Computed values

According to vdW-DF2, Ge_Mn in Ac2 Mn1 Ni1 O6 [C2/m] (1 out of 4) has a M_tot per cell of 17 μB and a largest single-site spin moment (m_max) of 2.823 μB.
According to r²SCAN, the B1 Te1 Zr2 (11-20) surface [P63/mmc] (9.0 Å thick) has a DOS within ~0.2 eV of EF of 0.350 states/eV per atom.
According to HISS+SOC, the Au1 Cu1 Ga2 O4 (11-20) surface [P-6m2] (4.5 Å thick) has an E_vac − E_CBM of 3.42 eV.
According to PBEsol, Cl1 Mn1 S2 Sb1 [Pnma] (remark: not the ground state) has a largest single-site spin moment (m_max) of 4.309 μB.
At the r²SCAN level, Ba1 Ga1 Mn1 Pt1 [Cm] shows a magnetization M of 1.00 μB/atom.
According to HSE06, Ag_Hg in Cd1 Hg2 Te3 [I-4m2] (1 out of 10) has a calculated largest eigenvalue gap in the neighborhood of the Fermi level of 0.492 eV and a calculated HOMO-LUMO gap of 0.000 eV.
According to PBEsol, Mo substituting for Ge in half-Heusler TiPtGe [F-43m] (25% Mo) (remark: doubtful: the moment doesn't fit the electron count, so bands are partly filled on this k-mesh) has a M_tot per cell of 0.626 μB and a largest single-site spin moment (m_max) of 0.401 μB.
At the r²SCAN level, Be3 Cu1 Se2 Te2 [C2] shows a ΔHf of -0.49 eV atom⁻¹.
According to HSEsol, Lu1 O3 Y1 [R-3] has a calculated min. direct gap of 5.936 eV.
At the N12 level, Hf_Ti in Pd2 Ti1 [I4/mmm] (1 out of 9) shows a ΔE_sub of -0.51 eV.
According to vdW-DF, B2 La1 Ni8 Zr1 [P6/mmm] has a DOS within ~0.4 eV of EF of 0.607 states/eV per atom.
At the r²SCAN level, the As1 Bi1 Ru1 (001) surface [P21/c] (9.0 Å thick) shows a work function φ of 4.54 eV.
According to r²SCAN, the tetragonal zircon BVO (100) surface [I41/amd] (3.7 Å thick) has an ionization potential (IP) of 7.72 eV.
At the PET-MAD-S 1.6 (machine-learned potential) level, the (110) surface of Sc2Pd2Ge3 [Cmcm] (7.8 Å film) shows a specific surface energy of 1.38 J/m2.
At the r²SCAN level, Mn_Mg (next to 5 Au, 3 In and 6 Mg) in Au3 In1 Mg4 [R-3m] (doped with 25% manganese) shows a DOS within ~0.4 eV of EF of 0.315 states/eV per atom, a spin polarisation near the Fermi level of -12.96 %, a M_tot per cell of 4.065 μB and a largest single-site spin moment (m_max) of 4.177 μB.
According to r2SCAN+SOC, the Ag2 Pd1 (100) surface [Pnma] (11.5 Å thick) has a work function φ of 4.42 eV.